crystal	symmetry	case	theory	result
YInV2O8	I-4m2	-	r2SCAN	r²SCAN energy gap without spin-orbit interaction 3.07 eV
CaIrGe3	I4mm	193Ir Mössbauer spectrum	r2SCAN	isomer shift (IS) at the Ir site relative to Ir metal 0.30 mm/s
PdYSi3	I4mm	-	r2SCAN	Im ε_inter at ħω = 3 eV 19; Im ε_inter at ħω = 5 eV 7.2
Y2CeLaN4	P2/m	-	r2SCAN	formation energy from the elements -1.75 eV atom⁻¹
Hf2AuAl	Amm2	-	r2SCAN	main component V_zz of the EFG tensor at Al 2.81 ×10²¹ V/m²; η_Q(Al) 0.16; Al quadrupolar coupling constant C_Q (absolute value) 9.96 MHz; max. NQR freq. (Al) 2.97 MHz
Pd2CeSi2	I4/mmm	-	r2SCAN	density of states at the Fermi energy 0.63 per eV per atom
In2RhLa6	P-62m	-	r2SCAN	density of states at the Fermi energy 1.09 per eV per atom
MnBi3O7	Pm	-	r2SCAN+U	splitting between the top valence band and the next same-spin band 0.00 eV